Computed values

With r²SCAN, we obtain for D4-ordered silver antimony telluride a formation enthalpy of -0.1 eV per atom. Experiment gives AgSbTe2 (Fm-3m) a formation enthalpy of -44.5 kJ/mol, or -0.115 eV/atom (298 K, EMF).

Calculations on GdScTa2B6 in No. 26 with r²SCAN yield a G-modulus of 179 GPa and a Young's modulus of 418 GPa.

Calculations on indium(I) bromide in No. 63 with G0W0 with the Wannier-Mott model (from r2SCAN) yield a lowest G₀W₀-BSE excitation energy at Q = 0 of 2.21 eV.

Calculations on beryllium tetraboride in No. 62 with GGA-PBE yield a density ρ of 2.09 g/cc, an energy above the lowest-energy combination of other phases of 102 meV/atom, a cohesive energy of 5.65 eV per atom and a DOS at the Fermi level of 0.04 per eV per atom. In experiments on BeB4 (tetragonal), the density is 2.57 g/cm³ (300 K, pycnometric).